Calculated properties

crystal; symmetry; system; method; energy difference ΔE with respect to the unstrained lattice [meV/atom]; average of the two in-plane principal stresses (tension taken as positive) [GPa]
SC16 GaAs; Pa-3; +2.4% biaxial strain in the (001) plane; PET-OMat-S (machine-learned potential); 9.138; 2.718
chalcopyrite AgGaS2; I-42d; -1.6% biaxial strain in the (110) plane; PET-OMat-S (machine-learned potential); 3.404; -1.594
AlCu₂Ti; P6₃/mmc; (0001) plane strained biaxially by +0.75%; PET-OMat-S (machine-learned potential); 1.404; 2.096
Co₉TaHf₂; R3̄m; (0001) plane strained biaxially by +1.5%; PET-OMAD-S (machine-learned potential); 7.722; 6.569